Calculated properties

When MnTlBr₃ in Pm3̄m, cubic is calculated with r²SCAN, the hole mass (harmonic mean over directions) is 0.847 m_e and the largest spin moment on one atom is 4.436 μB.
When Pt₃Mo in Pmmn, orthorhombic is calculated with vdW-DF, the density of states within about 0.2 eV of the Fermi level is 0.777 states/eV per atom.
When Ge₂STe₃ in P3̄m1, trigonal (using the Hf₂STe₃ cell parameters) is calculated with sX-LDA, the computed band gap is 0.00 eV.
When AuBaSeF in P4/nmm, tetragonal is calculated with SevenNet-0 (machine-learned potential) (remark: without LO-TO splitting), the top optical phonon is 236 cm-1.
When Pt₃ZrSr₂Sb₄ in P4̄m2, tetragonal (under biaxial strain of +2.4% in the (001) plane, other dimensions fixed) is calculated with HSE12s+SOC, the computed band gap is 0.00 eV.
When SiGe in P4̄m2, tetragonal is calculated with r²SCAN, the median energy of the optical transitions is 3.978 eV.
We ran GGA-PBEsol on MnBa₂B₂O₆ in C2/m, monoclinic (ferromagnetic order) and found that its energy of formation is -2.56 eV/atom.
We ran r²SCAN on Mg2TiCd in P4/mmm and found that its density of states within about 0.2 eV of the Fermi level is 0.895 states/eV per atom, its mean Fermi velocity is 3.309 10⁵ m/s, its shear modulus (Hill average) is 26.57 GPa, its Young's modulus (Hill average) is 70.41 GPa, its elastic constant C11 is 79.61 GPa and its elastic constant C12 is 73.53 GPa.